L11 NiCu (R-3m), (10-10) surface, 3.6 Å film by PBEsol => E_surf 2.33 J/m2